Calculated properties

TaCo2 (Fd-3m) (+1% biaxial strain in the (111) plane) was studied in GGA-PBE, where its density of states N(E) averaged over approximately EF ± 0.2 eV equals 1.421 states/eV per atom, its spin polarization P close to the Fermi level equals -16.60 % and its largest single-site spin moment (m_max) equals 0.333 Bohr magnetons.
rock-salt indium(II) selenide was studied in GGA-PBE, where its density of states N(E) averaged over approximately EF ± 0.2 eV equals 0.516 states/eV per atom, its ⟨vF⟩ equals 8.152 10⁵ m/s, its GH equals 11.84 GPa, its E_VRH equals 32.94 GPa, its C11 equals 62.22 GPa and its C12 equals 44.70 GPa.
ε-ZrH2 (I4/mmm) (at 12 GPa) was studied in r²SCAN, where its density of states N(E) averaged over approximately EF ± 0.2 eV equals 0.162 states/eV per atom.
SnPtTe₄ (P2/m) was studied in LDA (VWN), where its density of states N(E) averaged over approximately EF ± 0.2 eV equals 0.381 states/eV per atom.
MnFeAl2Sn2 (P-4m2) (-3.6% biaxial strain in the (001) plane) was studied in AM05, where its density of states N(E) averaged over approximately EF ± 0.2 eV equals 0.703 states/eV per atom, its spin polarization P close to the Fermi level equals -47.90 %, its largest single-site spin moment (m_max) equals 2.002 Bohr magnetons, its strain energy per atom equals 31.91 meV/atom and its avg. in-plane stress (+ = tension) equals -9.242 GPa.
Within GGA-PBEsol, W₂ZrC₃ (P3̄m1) is found to have a density of states N(E) averaged over approximately EF ± 0.2 eV of 0.445 states/eV per atom.
Within rev-vdW-DF2, CdI2-type iron dibromide (-1% uniaxial strain along [11-20]) is found to have a density of states N(E) averaged over approximately EF ± 0.2 eV of 0.927 states/eV per atom, a ⟨vF⟩ of 1.247 10⁵ m/s, a spin polarization P close to the Fermi level of -100 %, a largest single-site spin moment (m_max) of 3.449 Bohr magnetons, a strain energy per atom of 0.446 meV/atom and a uniaxial stress σ (positive in tension) of -0.596 GPa. Measurements on unstrained FeBr2 (hexagonal, P-3m1) find an ordered moment of 4.4 μB (for Fe, neutron diffraction).
Within r²SCAN, CuSn₈Sb (C222) (on the lattice of AuSn8Sb) (remark: doubtful) is found to have a density of states N(E) averaged over approximately EF ± 0.2 eV of 0.510 states/eV per atom.